r2SCAN-D4/SMD//B3LYP-D4 with 12 explicit outer waters predicts that the aqueous equilibrium [MoO2(C3H3O4)(OH)(H2O)] + C3H4O4 ⇌ [MoO2(C3H3O4)2(H2O)] + H2O (ligand, in any protonation state: malonate) (remark: not checked against measurements, and ωB97M-V/SMD's mean absolute error on binding constants is 1.8 log units; a species often fell apart among outer waters) has a decadic logarithm of Keq at 25 °C of -1.3.